DFT results

r2SCAN ΔSCF on r2SCAN+rVV10 geometries gives a surface Ta atom (bonded to 4 N, and to Se of the adsorbate; 0.6 Å below the adsorbate-free surface's top heavy atom) beside reacted H2Se (split into HSe (on Ta) and H (on N)) on bare cubic TaN(100), distorted (coverage 0.65 per nm²) (remark: its lab check passed, but had no case like this; the thin slab distorts; the surface is metastable, as it has a lower form; the slab is probably too thin, so it may be 0.4 eV off; other products may be lower) a core-level Ta 4f7/2 binding-energy shift (relative to the substrate's own line) of -0.57 eV, an initial-state part of the Ta 4f7/2 shift (relative to the substrate's own line) of -0.77 eV and a final-state (screening) part of the Ta 4f7/2 shift (relative to the substrate's own line) of 0.20 eV.